Simulation summary

r²SCAN gives the barium platinum zinc arsenide Ba$_2$Pt$_6$ZnAs (space group C2/m) a ΔH$_f$ of -0.7 eV per atom.